First-principles data

B2GP-PLYP-D3(BJ)//ωB97X-D3(BJ) run on the gas-phase dissociative electron attachment e⁻ + MoCl4I → MoCl3I + Cl⁻ (remark: not checked against measurements) finished: thermochemical reaction threshold ΔE(0 K) = -1.40 eV
PBE0-D3(BJ)//ωB97X-D3(BJ) run on gas-phase dissociative electron attachment e⁻ + AlMe2(NHMe) → AlMe2⁻ + NHMe (remark: not checked against measurements) finished: thermochemical reaction threshold ΔE(0 K) = 3.35 eV
PBE0-D3(BJ)//ωB97X-D3(BJ) run on the gas-phase ion-pair formation e⁻ + V(CF3)Cl3 → V(CF3)Cl2⁺ (rearranged) + Cl⁻ + e⁻ (remark: not checked against measurements) finished: thermochemical reaction threshold ΔE(0 K) = 7.80 eV
ωB97M-V//ωB97X-D3(BJ) run on gas-phase ion-pair formation e⁻ + TaCl5(py) → TaCl4(py)⁺ + Cl⁻ + e⁻, py: pyridine (remark: not checked against measurements) finished: thermochemical reaction threshold ΔE(0 K) = 6.59 eV
r2SCAN-D4//ωB97X-D3(BJ) run on F⁻ + GaHF⁺ ion-pair channel of gas-phase GaHF₂ under electron impact (remark: not checked against measurements) finished: thermochemical reaction threshold ΔE(0 K) = 10.16 eV
CCSD(T)//ωB97X-D3(BJ) run on H₂O⁺ + NiCl₂ + 2e⁻ fragmentation channel of gas-phase NiCl₂(OH₂) under electron impact (remark: not checked against measurements) finished: thermochemical reaction threshold ΔE(0 K) = 13.32 eV
ωB97M-V//ωB97X-D3(BJ) run on gas-phase EI fragmentation NbOBr₂ + e⁻ → [NbBr₂]⁺ + O + 2e⁻ (remark: not checked against measurements) finished: thermochemical reaction threshold ΔE(0 K) = 15.16 eV
CCSD(T)//ωB97X-D3(BJ) run on electron-induced loss of a singly charged hydrogen cation from gas-phase AlH(OH) leaving neutral Al(OH) and 2 free electrons (remark: not checked against measurements) finished: thermochemical reaction threshold ΔE(0 K) = 15.05 eV
ωB97M-V//ωB97X-D3(BJ) run on the gas-phase dissociative ionization e⁻ + La(SH)3 → La(SH)2 + SH⁺ + 2 e⁻ (remark: not checked against measurements) finished: thermochemical reaction threshold ΔE(0 K) = 14.54 eV
PBE0-D3(BJ)//ωB97X-D3(BJ) run on process e⁻ + GeF₂(NH₂)₂ → GeF₂(NH₂)⁻ + NH₂ (DEA, gas phase) (remark: not checked against measurements) finished: thermochemical reaction threshold ΔE(0 K) = 0.99 eV
B2GP-PLYP-D3(BJ)//ωB97X-D3(BJ) run on dissociative electron capture by gaseous InCl₂(NiPr₂) to give InCl(NiPr₂)⁻ and atomic chlorine (remark: not checked against measurements) finished: thermochemical reaction threshold ΔE(0 K) = 1.22 eV
CCSD(T)//ωB97X-D3(BJ) run on dissociative electron capture by gaseous MoO₂Br to give MoOBr⁻ and atomic oxygen (remark: not checked against measurements; some of this molecule's thresholds have a large triples correction; a ground state's spin is unsure) finished: thermochemical reaction threshold ΔE(0 K) = 4.78 eV
ωB97M-V//ωB97X-D3(BJ) run on the gas-phase dissociative ionization e⁻ + PbH2 → PbH⁺ + H + 2 e⁻ (remark: not checked against measurements) finished: thermochemical reaction threshold ΔE(0 K) = 9.41 eV
PBE0-D3(BJ)//ωB97X-D3(BJ) run on the gas-phase dissociative electron attachment e⁻ + AlH2(NiPr2) → AlH2⁻ + NiPr2 (remark: not checked against measurements) finished: thermochemical reaction threshold ΔE(0 K) = 2.77 eV
PBE0-D3(BJ)//ωB97X-D3(BJ) run on process e⁻ + Ir(CO)(N₂) → Ir(CO)⁻ + N₂ (DEA, gas phase) (remark: not checked against measurements; includes a large, rough spin-orbit shift) finished: thermochemical reaction threshold ΔE(0 K) = 0.03 eV
B2GP-PLYP-D3(BJ)//ωB97X-D3(BJ) run on gas-phase dissociative ionization e⁻ + MeNO2 → NO2 + CH3⁺ + 2 e⁻, parent molecule: nitromethane (remark: this method's mean absolute error is over its lab check's limit) finished: thermochemical reaction threshold ΔE(0 K) = 12.20 eV
r2SCAN-D4//ωB97X-D3(BJ) run on gas-phase dissociative ionization e⁻ + (SiMe2OMe)2O → (CH3)2SiOSi(CH3)2OCH3⁺ (rearranged) + OCH3 + 2 e⁻, parent molecule: 1,3-dimethoxytetramethyldisiloxane (remark: not checked against measurements) finished: thermochemical reaction threshold ΔE(0 K) = 9.78 eV
B2GP-PLYP-D3(BJ)//ωB97X-D3(BJ) run on electron-induced loss of a singly charged iodine cation from gas-phase CoOI₂ leaving neutral CoOI and 2 free electrons (remark: not checked against measurements; includes a large, rough spin-orbit shift; a ground state's spin is unsure) finished: thermochemical reaction threshold ΔE(0 K) = 10.95 eV
B2GP-PLYP-D3(BJ)//ωB97X-D3(BJ) run on gas-phase dissociative electron attachment e⁻ + MoCl(NCMe)2 → Mo(NCMe)2 + Cl⁻, NCMe: acetonitrile (remark: not checked against measurements) finished: thermochemical reaction threshold ΔE(0 K) = 0.94 eV
ωB97M-V//ωB97X-D3(BJ) run on dissociative electron attachment to gas-phase NbCl₅(CO) yielding Cl⁻ and NbCl₄(CO) (remark: not checked against measurements) finished: thermochemical reaction threshold ΔE(0 K) = -0.89 eV
ωB97M-V//ωB97X-D3(BJ) run on the gas-phase dissociative ionization e⁻ + TeH(OEt) → TeH + OEt⁺ (rearranged) + 2 e⁻ (remark: not checked against measurements) finished: thermochemical reaction threshold ΔE(0 K) = 8.20 eV
B2GP-PLYP-D3(BJ)//ωB97X-D3(BJ) run on gas-phase EI fragmentation TaOBr₂ + e⁻ → [TaOBr]⁺ + Br + 2e⁻ (remark: not checked against measurements) finished: thermochemical reaction threshold ΔE(0 K) = 12.39 eV
B2GP-PLYP-D3(BJ)//ωB97X-D3(BJ) run on gas-phase dissociative electron attachment e⁻ + SnCl3(NHMe) → SnCl2(NHMe)⁻ + Cl (remark: not checked against measurements) finished: thermochemical reaction threshold ΔE(0 K) = 0.13 eV
B2GP-PLYP-D3(BJ)//ωB97X-D3(BJ) run on electron-induced loss of a singly charged chlorine cation from gas-phase InCl₃(CO) leaving neutral InCl₂(CO) and 2 free electrons (remark: not checked against measurements) finished: thermochemical reaction threshold ΔE(0 K) = 16.66 eV
B2GP-PLYP-D3(BJ)//ωB97X-D3(BJ) run on SiH₃⁺ + Ge(SiH₃)₃ + 2e⁻ fragmentation channel of gas-phase Ge(SiH₃)₄ under electron impact (remark: not checked against measurements) finished: thermochemical reaction threshold ΔE(0 K) = 11.02 eV
PBE0-D3(BJ)//ωB97X-D3(BJ) run on electron-induced loss of a singly charged fluorine cation from gas-phase WO₂F leaving neutral WO₂ and 2 free electrons (remark: not checked against measurements) finished: thermochemical reaction threshold ΔE(0 K) = 23.62 eV
ωB97M-V//ωB97X-D3(BJ) run on gas-phase EI fragmentation N₂H + e⁻ → [N₂]⁺ + H + 2e⁻, parent molecule: diazenyl radical (remark: not checked against measurements; unsure, as CCSD(T) disagrees; the neutral has a lower form) finished: thermochemical reaction threshold ΔE(0 K) = 15.66 eV
ωB97M-V//ωB97X-D3(BJ) run on O⁻ + RuOCl₂⁺ ion-pair channel of gas-phase RuO₂Cl₂ under electron impact (remark: not checked against measurements; unsure, as CCSD(T) disagrees) finished: thermochemical reaction threshold ΔE(0 K) = 11.90 eV
B2GP-PLYP-D3(BJ)//ωB97X-D3(BJ) run on electron-impact fragmentation of Zn(SiCl₃)Cl gas into the anion ZnCl⁻ and the cation SiCl₃⁺ (remark: not checked against measurements) finished: thermochemical reaction threshold ΔE(0 K) = 8.76 eV
r2SCAN-D4//ωB97X-D3(BJ) run on gas-phase EI fragmentation AsOF₃ + e⁻ → [AsOF₂]⁺ + F + 2e⁻ (remark: not checked against measurements) finished: thermochemical reaction threshold ΔE(0 K) = 15.24 eV
r2SCAN-D4//ωB97X-D3(BJ) run on gas-phase dissociative electron attachment e⁻ + Hf(vinyl)Cl3 → HfCl3 + C2H3⁻ (remark: not checked against measurements) finished: thermochemical reaction threshold ΔE(0 K) = 3.07 eV
PBE0-D3(BJ)//ωB97X-D3(BJ) run on the gas-phase dissociative ionization e⁻ + Mo(EtCp)(CO)2 → Mo(CO)2⁺ + EtCp + 2 e⁻ (remark: not checked against measurements) finished: thermochemical reaction threshold ΔE(0 K) = 11.39 eV